Simulation summary

formula; symmetry; case; method; remark; result
TiTaNb2N4; P4mm; neutral V_N (next to 1 Nb, 1 Ta and 4 Ti), cell size N_atoms = 32; r2SCAN; -; "average outward breathing displacement of the defect's nearest neighbours 0.016 Å; maximum host-atom displacement 0.053 Å"
SnZrBr6(11-20) slab; R-3; 6.8 Å thick; PBEsol; -; calculated minimum direct band gap 2.441 eV
Ta3Nb2VC6(010) slab; C2/m; 14.0 Å thick; PET-OMat-S (machine-learned potential); -; E_surf 2.83 J/m^2
HfVO4; C2/m; -; HSE06; -; volume per atom 12.9 Å^3/atom
CsCl-type FeSi; -; -; r2SCAN+rVV10; doubtful: the average over energy may be far from the value at the Fermi level itself, and can even change the other way; electronic density of states near the Fermi level (within about 0.4 eV) 0.458 states/eV per atom
Sc2ZrO; P6_3/mmc; -; r2SCAN; -; "lattice constant a 3.188 Å; unit cell dimension c 15.81 Å; mass per unit volume 4.705 g cm⁻³; ⟨d_NN⟩ 2.482 Å; shortest interatomic distance d_min 2.247 Å"
Fe8N; -; (101)-cut slab, ~8 Å thick, outermost Fe replaced by Co; PBEsol; -; "⟨d_NN⟩ 1.988 Å; geometric thickness (center to center of the outermost atoms) 6.421 Å; shortest interatomic distance between a substituted site and the remainder of the film 1.779 Å"
La3Al3Si; Imm2; -; r2SCAN+SOC; -; electronic density of states near the Fermi level (within about 0.2 eV) 0.699 states/eV per atom